With optB88-vdW//rev-vdW-DF2, we obtain for the reaction cyclo[CCHCHCHCH]* → CHCHCHCHC* on Si-terminated ZrSi2(021) (axes c < a < b) (remark: not checked against measurements) a reaction energy with each species adsorbed separately of 0.32 eV.
Calculations on NiSi (Pnma) (MnP-type structure, axes b < a < c, in tension along [100], other stresses relaxed) with PBEsol (remark: not well converged with the k-mesh, so an early peak may not be real) yield a σ_true at 15% tensile strain of 10.8 GPa, a σ_true at 17.5% tensile strain of 13.6 GPa, a σ_true at 20% tensile strain of 16.1 GPa, a σ_true at 22.5% tensile strain of 18.2 GPa, a σ_true at 25% tensile strain of 19.3 GPa and a σ_true at 26.2% tensile strain of 18.9 GPa.
Calculations on the gas-phase dissociative electron attachment e⁻ + SnCl2(NEtMe) → SnCl(NEtMe) + Cl⁻ with ωB97M-V//ωB97X-D3(BJ) (remark: not checked against measurements) yield a reaction threshold energy from thermochemistry at 0 K of -1.33 eV.
With r²SCAN-D4//PBE0-D3(BJ), we obtain for the gas-phase reaction Si(NEtMe)4 → Si(NHMe)(NEtMe)3 + C2H4 (remark: not checked against measurements) a reaction enthalpy ΔHr at T = 298 K of 85.1 kJ/mol.
With B2GP-PLYP-D3(BJ)//ωB97X-D3(BJ), we obtain for the gas-phase dissociative ionization e⁻ + Ir(acac)2 → Ir(acac)⁺ + acac + 2 e⁻ (acac: acetylacetonato) (remark: not checked against measurements) a reaction threshold energy from thermochemistry at 0 K of 12.08 eV.
Calculations on AlEt3 adsorbed on amorphous InGaZnO4 with 6.9 OH per nm² (coverage 0.86 per nm², reacted: split into AlC4H10 (on O) and C2H5 (on Ga), 1 Al-C bond opened) with rev-vdW-DF2//r²SCAN+rVV10 (remark: not checked against measurements; one small patch, and a learned potential made the glass; counts from the monomer, though the vapour can be largely dimers; the surface is metastable, as it has a lower form; other products may be lower) yield an E_ads for reactive adsorption from the gas phase (negative if exothermic) of -2.22 eV.
With ωB97X-D3(BJ), we obtain for gaseous Ru(O2CH)⁻ (quintet, anion of: (formato)ruthenium) a min. Ru-O distance (centre to ligand) of 2.452 Å, a maximum Ru–O distance (central atom to ligand) of 2.462 Å and an O–Ru–O angle of 54 deg.
Calculations on a Zn atom (neighbours O at 1.83, 1.91 and 2.20 Å; H at 1.65 Å; nearest metal Ga at 2.74 Å; 1.65 Å from the defect) at an O vacancy holding one H (charge +1; as H on metal; the missing O was bonded to 1 In and 3 Zn; nearest metals Zn at 1.8 Å, In at 2.1 Å, Zn at 2.3 Å, Zn at 2.5 Å and Zn at 3.6 Å) in amorphous In-Ga-Zn oxide (In:Ga:Zn = 1:1:2) with r²SCAN ΔSCF (remark: not checked against measurements; a learned potential made the glass; without the cell's charged background, about 0.2 eV higher per unit of positive charge) yield a Zn 2p binding energy relative to the average for zinc in the defect-free film of 0.36 eV.
With rev-vdW-DF2, we obtain for the band of the antisymmetric C-H stretch of CH3 bonded to N (the higher in wavenumber of 2 such; 3 modes per cell) at the reacting site after the step O-H* + HfCp(NMe2)3 → O-Hf(C5H5)(NMe2)2* + HNMe2 on α-cristobalite SiO₂(101) with a single-silanol density of 4.9 nm⁻² (1.6 nm² supercell) (remark: not checked against measurements; the product may have lower forms) an infrared band strength per cell for out-of-plane polarisation of 4.8 km/mol.
Calculations on V(O) in monoclinic ZrO₂ (P2₁/c) (charge +1, spin 1/2, on the O site with 3 Zr at a mean 2.09 Å, about C1 symmetry, nucleus: Zr with 6 O at 2.04 to 2.26 Å, with the most spin) with PBEsol on HSE06 geometries (remark: hardly checked against measurements for such a metal; much of the isotropic part may be the PAW potential's error; the isotropic part is numerically unsure by about 3 MHz; the orbital term is left out, and may be large; the isotropic part lacks core polarization) yield a ⁹¹Zr Fermi contact term A_iso of -76.4 MHz.
With HSE06 on r²SCAN+rVV10 geometries, we obtain for a parallel bilayer of InSe in AbbA BccB stacking (under a vertical pressure of 8 GPa, sites lettered from the bottom, anions in capitals) (remark: not checked against measurements; rough at this method's coarser settings) an avg. ESP at upper-layer atoms minus avg. ESP at lower-layer atoms of 11.2 mV.
With r²SCAN with HSE06 band edges, we obtain for Mo on Ta's site in ferroelectric LiTaO3 (R3c) (remark: less sure for a partly filled d or f shell; a charge may not be stable; the host's gap is unsure) a (+1/0) charge transition level above the VBM of 3.59 eV, a donor ionization energy (+1/0) of 1.85 eV, an acceptor ionization energy (0/−1) of 3.83 eV and a (0/−1) charge transition level below the CBM of 1.61 eV.
With PBEsol, we obtain for antipolar orthorhombic (Pbca) ZrO2 with Sc on 6.25% of the cation sites and compensating vacancies on 1.56% of the O sites (clamped to the polar phase's (001) plane at +3% biaxial strain, in its own lowest orientation, one quasi-random Zr30Sc2O63 cell) (remark: not checked against measurements) a ΔE vs. polar Pca21 film of -21.8 meV per formula unit.
Calculations on an O atom (in CO; bonded to C, and to W of the surface) of reacted CO2 (split into CO (on W) and O (on W)) on adsorbate-free W (110) facet (at a coverage of 0.88/nm²) with PBEsol ΔSCF on r²SCAN+rVV10 geometries (remark: its lab check passed, but had no case like this; other products may be lower) yield an O 1s binding energy (referenced to the Fermi level, calibrated to one measured line) of 531.22 eV.
With PBE0-D3(BJ), we obtain for gaseous [VI4]2 (remark: a ground state's spin is unsure) an E(BS singlet) − E(triplet) of 0.4 kJ/mol.
Calculations on an O atom in an interstitial site of the asymmetric 64° (8 -9 1 12)/(3 2 -5 -18) GB in hcp Ru (159 sites prescreened with a machine-learned potential, this one at rank 1 from the most stable, 0.8 solute atoms per square nanometre) with r²SCAN yield a nearest-neighbor O-Ru distance (shortest) of 1.96 Å, a net atomic charge of the O solute from Bader analysis of -0.96 e and an O solute Voronoi volume of 11.7 Å^3.
With LAK on r²SCAN geometries, we obtain for an O atom (bonded to 3 In and 1 Ga; 2.78 Å from the defect) at an O vacancy (charge 0; the missing O was bonded to 3 In and 1 Ga; nearest metals Ga at 1.5 Å, In at 1.8 Å, In at 2.3 Å, In at 2.8 Å and In at 3.8 Å) in non-crystalline In–Ga–Zn oxide with [In]:[Ga]:[Zn] = 4:1:1 (remark: such values missed their lab check; a learned potential made the glass) a ¹⁷O quadrupole coupling constant (C_Q) of 2.94 MHz.
With PBEsol, we obtain for a superlattice built from repeated rutile TiO₂/HfO₂ (001) bilayers (1 and 1 cation planes in turn, stress-free, space group Cmm2, the ideal rutile cell's axes a ≤ b, single domain at 0 K and fixed strain) (remark: the same calculation in r2SCAN+rVV10 missed its lab check; the cell is polar, so this may be a frozen ferroelectric's response; its symmetry isn't settled; undoped rutile TiO2 comes out much too soft) a lowest principal value of the static dielectric constant κ of 28.7, a middle eigenvalue of the static dielectric tensor of 36.6 and a largest principal zero-frequency dielectric constant of 39.2.
Calculations on the initial uptake of AlCl3 with no inhibitor on bare Cu(111) versus amorphous SiO2 with 4.1 OH per nm² (precursor at 10 Pa) with transition-state theory on r²SCAN+rVV10 (no better than guessing on published processes) (remark: this method missed its lab check on sticking probabilities; first steps on ideal surfaces, not a film's selectivity; one patch of a glass that a learned potential made; the reference surface relaxed to a lower form; the slab has a lower form; this approach missed its lab check on selectivity; uptake on Cu(111) may be too high; uptake on SiO2 may be too high) yield a log10 of the ratio of the uptake rate on Cu(111) to that on SiO₂ at 150 °C of 0.0.
With RPBE on rescaled rev-vdW-DF2 geometries, we obtain for substitutional Br on the Rh site 0.5 Å below the Si-terminated (011) surface of MnP-type RhSi (cell edges b₀ < a₀ < c₀, Br sits off the site in the optimized structure) (remark: the same calculation in rev-vdW-DF2 missed its lab check on pure metals; metastable, as the impurity lies lower away from the site; reference state: a whole plane shifted sideways, so it may depend on the slab's size; reference state: metastable, as a structure with a displaced host atom lies lower) an energy change on moving the impurity to this site from an equivalent site 3.3 Å below the surface of -3.82 eV.
Calculations on the reaction Si-CH3 + H2O → Si-OH + CH4 of one molecule with one Si-CH3 bond in Si₃₀C₁₀O₅₅H₃₀ model of organosilicate glass (SiCOH) with a methyl-to-silicon ratio of 1:3 (one bond selected for low ETS, r = 1.83 Å, θ(Si–C–X) = 109°/111°/113°, nearest neighbors of attacked Si: 3 O and 1 C, of leaving C: 3 H and 1 Si) with PBE0-D3(BJ) on r²SCAN+rVV10 geometries (remark: the same calculation in r2SCAN+rVV10 missed its lab check on reaction energies; the glass is a bond-switching model) yield a ΔE_rxn (vs. free molecule + empty glass, by-product removed to the gas phase, negative = favourable) of -1.13 eV.
Calculations on P42/nmc tetragonal Hf₀.₅Zr₀.₅O₂, Sc on 6.25% of cation sites, compensating O vacancies on 1.56% of O sites (εxx = εyy = +1% referred to the polar phase's (111) plane, this phase's own lowest-energy orientation, one SQS realization, Hf₁₅Zr₁₅Sc₂O₆₃) with r²SCAN (remark: the same calculation in r2SCAN+rVV10 missed its lab check; the tetragonal cell is distorted, and is tetragonal only on average; functionals disagree widely) yield a mean static k value at fixed strain of 36.4, a zero-frequency out-of-plane permittivity, strain-clamped, with the fourfold axis roughly 55° from the film normal of 31.7, an ε_min^S (static, smallest principal value) of 18.9, an intermediate principal value of the clamped static dielectric tensor of 38.8 and a maximum principal static dielectric constant, strain-clamped of 51.5.
With harmonic transition-state theory on r²SCAN+rVV10//rev-vdW-DF2, we obtain for CH₂C(O)CHCHCHCHCH(ads) → CH₂C(O)CHCHCH(ads) + C₂H₂(ads) on Mo(110) (remark: the same calculation in rev-vdW-DF2 missed its lab check on barriers) a decadic logarithm of the forward rate coefficient in s⁻¹ at 200 °C of 5.3, a decadic logarithm of the forward rate coefficient in s⁻¹ at 300 °C of 6.7, a decadic logarithm of the forward rate coefficient in s⁻¹ at 400 °C of 7.6 and a base-10 logarithm of the per-site reverse rate constant in s⁻¹ at 300 °C and unit coverages of -3.0.
With r²SCAN + SOC, we obtain for LaNiBN (P4/nmm) (structure optimized with r2SCAN) a vF (Fermi-surface average) of 5.28 ×10⁵ m/s.
Calculations on the band of the symmetric C-H stretch of CH3 bonded to Si (3 modes per cell) at the reacting site after the step N-H* + SiMe3Cl → N-SiMe3* + HCl on β-Si₃N₄(0001) (NH₂: 6.0 nm⁻², NH: 6.0 nm⁻²) (1.5 nm² supercell) with r²SCAN+rVV10 (remark: such values missed their lab check in r2SCAN+rVV10; the product may have lower forms) yield a harmonic wavenumber of the lowest mode in the band of 3001 cm^-1 and an ω_harm (highest mode of the band) of 3006 cm^-1.
Calculations on Ptᵢ in β-Ga₂O₃ (minimum-energy geometry along the jump path) with HSE06 (remark: a rival form or path lies close; not checked against measurements) yield an Ω_rel for q = +2 with EF at the valence-band maximum of 18.8 Å^3 and a trace of the relaxation volume tensor for q = +2, EF at the CBM of 33.7 Å^3.
Calculations on the band of the Ge-H stretch of GeH bonded to two Ge and Si (one mode per cell) at the reacting site before the step Si-H* + Hf(NMe2)4 → Si-Hf(NMe2)3* + HNMe2 on Si0.5Ge0.5(100)-(2×1), with one H on each dimer atom (1.2 nm² cell) with PBEsol (remark: one random arrangement of the alloy) yield a ν̃_harm of 2002 cm^-1.
Calculations on Gaᵢ in wurtzite GaN (P6₃mc) (lowest-energy configuration for each charge state) with DD-r²SCAN (remark: not checked against measurements) yield a (+3/+2) charge transition level above the VBM of 2.15 eV, a pressure coefficient of the (+3/+2) charge transition level with respect to the valence band edge of 18 meV/GPa and a pressure coefficient of the (+3/+2) transition level relative to the conduction band, as depth below the CBM of 19 meV/GPa.
Calculations on the gas-phase reaction Co(acac)(C2H4)2 → Co(C2H4)2 + acac (acac: acetylacetonato) with ωB97M-V//PBE0-D3(BJ) (remark: not checked against measurements; a ground state's spin is unsure; spin-contaminated) yield a DH_298 (bond dissociation enthalpy) of 340.6 kJ/mol, a reaction Gibbs free energy at 298 K and 1 bar of 285 kJ/mol, a reaction Gibbs free energy at 500 K and 1 bar of 246 kJ/mol and a reaction Gibbs free energy at 700 K and 1 bar of 208 kJ/mol.
With PBEsol, we obtain for the band of the N-C stretch of CH3 bonded to N (mixed with the C-C stretch of CH3 bonded to C; skeletal bend at Hf bonded to Ge and three N; the lower in wavenumber of 2 such; 3 modes per cell) at the reacting site after the step Ge-H* + Hf(NEtMe)4 → Ge-Hf(NEtMe)3* + HNEtMe on H-saturated Ge(100)-2×1 (two H per dimer, one on each Ge) (1.3 nm² supercell) (remark: not checked against measurements; the product may have lower forms; rough, from few k-points) an IIR per cell (in-plane, x + y) of 130 km/mol.
Calculations on a ferroelectric o-phase (Pca21) Hf₀.₅Zr₀.₅O₂ (001) layer between two grounded Mo (110) contacts (ordered-alloy slab of 8 cation planes, bcc Mo strained to fit the slab, abrupt single-domain approximation, all terminating cations at the upper interface exchanged for La with 1/2 O taken out there for each, upward polarization with respect to cubic fluorite) with LDA on r²SCAN+rVV10 geometries (remark: the same calculation in HSE06 missed its lab check) yield an n-type Schottky barrier with polarisation pointing away from the interface of 1.29 eV, an electron barrier height for polarization directed toward the interface of 1.22 eV, a p-type Schottky barrier with polarisation pointing away from the interface of 2.68 eV and a hole Schottky barrier height with polarization pointing toward the interface of 2.75 eV.
With r²SCAN+rVV10, we obtain for AlMe2Cl adsorbed on diamond(111), with one H on each top C atom (adsorbed without dissociation, 1.14/nm²) a net Bader charge of the adsorbate of -0.02 e and an adsorption-induced vacuum level shift of 0.20 eV.